Formula & Symmetry & Case & Functional & Remark & Result \\
\hline
W2C & P-31m & Pd on C's site, the lowest of the inequivalent sites, rich limits set by the pure elements or spontaneous vacancies, ignoring other compounds & r²SCAN & not checked against measurements & solution energy of Pd under W-rich conditions, relative to bulk Pd 4.77 eV; solution energy of Pd under C-rich conditions, relative to bulk Pd 4.86 eV \\
the reaction Ir(C2H4)2(Cp)* → Ir(C2H4)2* + (Cp)* on Ir(111) precovered with 1.2 (Cp) per nm² & - & 1.61 nm² cell & rev-vdW-DF2 & DFT didn't follow the whole path & Ir–C distance in the transition state, breaking bond 3.02 Å; imaginary frequency of the transition state (magnitude, rigid slab) 62 cm-1; total net Bader charge of the adsorbed species in the TS geometry -0.07 e; ZPE difference between transition state and initial state -0.13 eV \\
hexagonal La₂O₃ & - & manganese on the lanthanum site (Mn_La), charge +2, spin 1, about C3v symmetry, nucleus: La with 7 O at 2.32 to 2.85 Å, 3.43 Å from the atom with the most spin, mean of 3 alike & r2SCAN on HSE06 geometries & - & Voronoi spin population of the atom 0.005 electrons \\
amorphous 2:1:3 indium-gallium-zinc oxide & - & O atom (bonded to 3 In and 1 Zn at 2.17 to 2.27 Å), melt-quench model no. 4, without defects & r2SCAN with semicore states & such values missed their lab check; a learned potential made the glass & ¹⁷O NMR quadrupolar coupling parameter C_Q -1.95 MHz \\
an O vacancy near the interface of amorphous SiO2 on β-Ga2O3(-201) & - & 2.9 Å into the β-Ga2O3 from interface 1, at a site bonded to 4 Ga & r²SCAN & one site in one model; one charge is only metastable; the same calculation in HSE06 missed its lab check & charge transition level (CTL) 0/-1 with the β-Ga₂O₃ VBM set to zero 3.35 eV \\
gaseous SeCl(NHMe) & - & name: chloro(methylamido)selenium & binary-encounter-Bethe (BEB) theory on Hartree-Fock orbitals with an ωB97M-V threshold & this method missed its lab check & peak total electron-impact ionisation cross-section 12.1 Å² \\
gas-phase silylation Mo(CH2CHCH2)Cp(CO)2 + Si2Cl6 → Mo(SiCl3)Cp(CO)2 + SiCl3CH2CHCH2 & - & - & transition-state theory with Eckart tunneling on ωB97M-V//ωB97X-D3(BJ) & not checked against measurements & log10 P_rxn (per collision, T = 100 °C, high-pressure limit) -29.3; log10 P_rxn (per collision, T = 200 °C, high-pressure limit) -24.6; log10 P_rxn (per collision, T = 300 °C, high-pressure limit) -21.5; log10 P_rxn (per collision, T = 400 °C, high-pressure limit) -19.3 \\
a-Al₂O₃ with OH coverage of 7.2 nm⁻² & - & N atom (in C16H41N4Ta; bonded to 2 C and Ta) of reacted Ta(NtBu)(NEt2)3 (turned into C16H41N4Ta (with H2 from the slab, on O)), surface concentration Γ = 0.45 nm⁻² & r2SCAN ΔSCF on r2SCAN+rVV10 geometries & not checked against measurements; one small patch, and a learned potential made the glass; the surface is metastable, as it has a lower form; other products may be lower & core-level nitrogen 1s binding-energy shift relative to N bonded to 2 C and Ta in gaseous Ta(NtBu)(NEt2)3 0.74 eV; initial-state part of the N 1s shift (relative to N bonded to 2 C and Ta in gaseous Ta(NtBu)(NEt2)3) 1.39 eV; final-state (screening) part of the N 1s shift (relative to N bonded to 2 C and Ta in gaseous Ta(NtBu)(NEt2)3) -0.65 eV \\
amorphous In-Ga-Zn oxide (In:Ga:Zn = 5:1:6) & - & O atom (bonded to 1 In and 3 Zn; 2.96 Å from the defect) at an O vacancy with one H 3.7 Å away (charge -1; as H on metal; the missing O was bonded to 2 In and 2 Zn; the metals nearest to the vacant site are Zn at 1.8 Å, In at 2.0 Å, Zn at 2.3 Å, In at 2.7 Å and In at 3.4 Å) & r²SCAN & such values missed their lab check; a learned potential made the glass; it may ionize in a larger cell; metals trap two of the electrons, and in HSE06 such forms are almost never as stable as charge +1; the sign means little, as η is near 1 & ¹⁷O NMR quadrupolar coupling parameter C_Q -2.36 MHz; electric-field-gradient (EFG) asymmetry η 0.94 \\
aqueous Si-Ge scission with OH⁻ as the etching species (SiH₂(GeH₃)-GeH₃ cluster for SiGe) & - & 6 additional explicit water molecules, 1 M etchant, associative mechanism & r2SCAN-D4/SMD//B3LYP-D4 & this method missed its lab check; the change with temperature is unreliable; ωB97M-V's barriers for Ge and SiGe are far above those from measured etch rates & log10 of the Eyring rate constant per bond (s⁻¹) at 80 °C and 1 M etchant 3.4 \\
otherwise hydrogen-terminated Si(110) surface & - & reaction SnCl3* + H* → SnCl2* + HCl(g) (elimination from an adsorbed fragment; the group's Cl leaves with the other site's H, and its Sn atom bonds to that site) at two bonded surface atoms (Ge-SnCl3 and Ge-H), simulation box cross-sectional area: 1.25 nm2 & r2SCAN+rVV10 & not checked against measurements; no saddle was found & activation energy Ea 2.11 eV; effective barrier with desorption included (largest climb from any state to a later one along the reaction path) 2.11 eV \\
diffusion of the pair of substitutional C and a vacancy on Si sites along the Σ5 (310)[001] symmetric tilt grain boundary in fluorite CoSi2 & - & - & RPBE & not checked against measurements; not relaxed in its magnetic state & energy of the defect at the boundary minus that of the same defect in bulk CoSi₂ -2.44 eV \\
BaTiO₃ in the perovskite structure with 1 La and 1 Al substituting for Ba and Ti, respectively, per 8 f.u. & - & one stress-free SQS supercell, R3m symmetry, apc ≤ bpc ≤ cpc & LDA & not checked against measurements; the cell is polar, so this may be a frozen ferroelectric's response; includes local shifts around the defects & ionic dipole moment per unit volume from formal charges 8.3 μC/cm² \\
hexagonal GaN & - & calcium on the gallium site next to sulfur on the nitrogen site (Ca_Ga–S_N), ground-state configuration in each charge state & r²SCAN & not checked against measurements & lowest principal elastic dipole moment at charge 0 (positive sign: defect expands the lattice) 20.1 eV; intermediate eigenvalue of the elastic dipole tensor in charge state 0 (positive for lattice expansion) 31.1 eV; largest principal value of the elastic dipole tensor in charge state 0 (positive for lattice expansion) 31.1 eV \\
Mo(100) surface carrying 7.6 adsorbed bromine atoms per nm², with no termination before adsorption & - & reaction HBr(g) → Br(surface) + 1/2 H2(g), periodic surface cell, 0.79 nm² in area & RPBE//r2SCAN+rVV10 & r2SCAN+rVV10 missed its lab check; r2SCAN+rVV10's magnetism here may be an artefact & average reaction energy from zero to this coverage -1.75 eV \\
beta-Ga2O3 & C2/m & S on O's site next to a vacancy of O, on the O site with 3 Ga neighbours at a mean 1.91 Å and the O site with 4 Ga neighbours at a mean 2.01 Å, net spin 1 μB at charge +3 and 0 μB at charge +2 & r²SCAN & one charge is never the lowest (negative U); the same atoms are lower as another defect; the pair isn't bound at some charges; one charge would lose its carrier to a band; this method missed its lab check & trap level Et − Ev (3+/2+) -0.27 eV; trap depth Ec − Et (3+/2+) 3.30 eV \\
amorphous 3:1:1 indium-gallium-zinc oxide & - & O atom (bonded to 1 In and 2 Ga; 3.69 Å from the defect) at interstitial H (charge +1; as a hydroxyl; nearest metals In at 2.4 Å, Zn at 2.6 Å, In at 2.6 Å, In at 2.9 Å and Ga at 3.0 Å) & LAK on r2SCAN geometries & such values missed their lab check; a learned potential made the glass; the sign means little, as η is near 1 & ¹⁷O NMR quadrupolar coupling parameter C_Q -4.40 MHz \\
interstitial H in amorphous In-Si-Zn oxide (In:Si:Zn = 3:1:2) & - & mean over samples & HSE06 & a learned potential made the glass; not checked against measurements; the RPA puts such levels lower in energy; some of its traps are shallow in r2SCAN, and may ionise in a larger cell & +1/-1 transition level depth below the conduction band edge, from the global-minimum site of each charge state -0.46 eV \\
gas-phase ligand exchange Cu(P(CH3)3)(acac) + SiH2Cl2 → Cu(P(CH3)3)Cl + SiH2ClOC(CH3)(CHC(CH3)(O)) & - & acac: acetylacetonate & ωB97X-D3(BJ) & - & activation entropy ΔS‡ at 298 K and 1 bar for the singlet pathway from isolated reactants -202.2 J/(mol K); ZPVE term in the enthalpy barrier for the singlet channel with respect to infinitely separated reactants 6.2 kJ mol⁻¹ \\
shorted metal-ferroelectric-metal structure of Pca2_1 Hf₀.₅Zr₀.₅O₂(111) with Ru(0001) as top and bottom electrodes & - & 6 cation planes thick, ordered alloy, hcp Ru strained to fit the film, abrupt single-domain model, polarization counted from cubic fluorite, with Zr in place of all the outermost cations at its top interface, polarized toward the top interface & TASK on r2SCAN+rVV10 geometries & the same calculation in HSE06 missed its lab check & EC − EF at the interface that the polarisation points away from 2.19 eV; electron Schottky barrier height with polarization pointing toward the interface 2.47 eV; φBp at the interface where P points from the electrode into the film 3.13 eV; hole Schottky barrier height with polarization pointing toward the interface 2.84 eV \\
atomic O adsorbed on Ru/Si-terminated CsCl-type RuSi(110) precovered with 14.4 Si per nm² & - & slab area 0.97 × 10⁻¹⁴ cm² per cell & optB88-vdW//rev-vdW-DF2 & the same calculation in rev-vdW-DF2 missed its lab check on clean surfaces & formation energy ΔEf with respect to gaseous H₂O and H₂ -1.66 eV; change in adsorption energy relative to the clean surface (positive = weaker binding) -1.34 eV \\
hydroxylated (001) face of anatase-phase TiO₂ bearing 4.7 terminal OH groups per square nanometer & - & surface Ti atom (bonded to 6 O; 1.5 Å below the adsorbate-free surface's top heavy atom) beside intact adsorbed SiCl4, surface concentration Γ = 0.78 nm⁻² & HSE06 ΔSCF on r2SCAN+rVV10 geometries & its lab check passed, but had no case like this; the real surface's full reconstruction is left out; its calibration, in a metal, may not carry over; less sure, as electrons probably drifted into a level that the hole pulls down; less sure for a transition metal in a compound & EB(Ti 2p3/2) (adsorbate-free surface E_vac = 0, calibrated to one experimental line) 463.65 eV \\
m-HfO₂ & - & carbon on the oxygen site next to magnesium on the hafnium site (C_O–Mg_Hf), charge 0, spin 1, on the O site with 3 Hf at a mean 2.08 Å, about C1 symmetry, nucleus: Mg with 6 O at 1.99 to 2.31 Å and 1 C at 2.36 Å, part of the defect, 2.36 Å from the atom with the most spin & r2SCAN on HSE06 geometries & the ground state is unsure & Voronoi spin population of the atom 0.024 electrons \\
amorphous Ir24Ta36N40 & - & melt-quenched & PBEsol & its elements have begun to separate, so it may depend on the cell's size; a learned potential made the glass & electronic density of states at the Fermi energy 0.36 states/(eV atom) \\
clean InP(110) surface & - & surface In atom (bonded to 3 P, and to N of the adsorbate; 0.4 Å below the adsorbate-free surface's top heavy atom) beside intact adsorbed pyridine, surface concentration Γ = 0.68 nm⁻² & HSE06 ΔSCF on r2SCAN+rVV10 geometries & its lab check passed, but had no case like this; its calibration, in a metal, may not carry over & EB(In 3d5/2) (adsorbate-free surface E_vac = 0, calibrated to one experimental line) 449.21 eV \\
uncovered (101̄0) surface of hexagonal wurtzite-type ZnO & - & ordered monolayer of the thiol C7H8S (R-SH → RS* + H*, R = benzyl, H* on a surface anion), 2-molecule cell, 2.39 molecules/nm² & rev-vdW-DF2 & this kind of calculation missed its lab check; such tilts were far too large & average inclination of the tails to the substrate normal 78.5 degrees \\
initially bare tetragonal SrTiO3(001), TiO2-ended, after adsorbing 0.8 HBr per nm² & - & 1.21 nm² cell & r2SCAN+rVV10 & - & vacuum-level shift ΔE_vac from the unmodified surface, with the slab-interior potential as reference 0.66 eV \\
cluster of 5 Co atoms on the bare (010) surface of α-MoO₃ & - & most stable configuration found, no reaction with the surface & PBEsol & the same calculation in r2SCAN+rVV10 missed its lab check; an atom lies within the surface; may include a change of the surface itself; includes the cost of raising sunken adatoms to the surface; the flat form isn't level & reaction energy for cluster(N) → cluster(N−1) + isolated adatom, all adsorbed -0.31 eV \\
As on Ga's site with added H near the interface of Al2O3 on cation-terminated In0.5Ga0.5As(001) & - & 9.3 Å into the In0.5Ga0.5As from interface 2, the lower cation-terminated (001) face of In0.5Ga0.5As against Al2O3 & HSE06 & one site in one model; one charge is only metastable; the passivant doesn't stay bonded at the defect; this method missed its lab check & (+1/0) charge transition level above the VBM of In₀.₅Ga₀.₅As 0.71 eV; (+1/-1) charge transition level above the VBM of In₀.₅Ga₀.₅As 0.68 eV \\
a-In-Ga-O (cation ratio In:Ga = 2:1) & - & O atom (neighbours Ga at 1.86 Å (which has 4 O), Ga at 1.89 Å (6 O), In at 2.17 Å (6 O)), melt-quench model no. 8, without defects, 1 eV smearing, energy calibration from the experimental ZnO peak position & LAK with a full core hole on r2SCAN geometries & not checked against measurements; a learned potential made the glass & absolute height of the 1st of 2 peaks in the oxygen K-edge absorption spectrum 1.19 Mb; absolute height of the 2nd of 2 peaks in the oxygen K-edge absorption spectrum 0.79 Mb \\
a-In-Zn-O (cation ratio In:Zn = 1:2) & - & Zn atom (bonded to 4 O; 3.99 Å from the defect) at an O vacancy with one H 2.6 Å away (charge -1; as H on metal; the missing O was bonded to 2 In and 1 Zn; the metals nearest to the vacant site are Zn at 1.7 Å, In at 1.7 Å, In at 1.9 Å, In at 3.2 Å and Zn at 3.7 Å) & r²SCAN & such values missed their lab check; a learned potential made the glass; metals trap two of the electrons, and in HSE06 such forms are almost never as stable as charge +1 & nuclear quadrupole coupling constant C_Q of ⁶⁷Zn 18.2 MHz; electric-field-gradient (EFG) asymmetry η 0.18 \\
Al & Fm-3m & La migration by the vacancy mechanism, on Al's site, paired with a vacancy of Al & r²SCAN & this method missed its lab check on differences between solutes & diffusion activation energy at the equilibrium vacancy concentration 0.84 eV; activation energy of diffusion at a fixed vacancy concentration 0.10 eV \\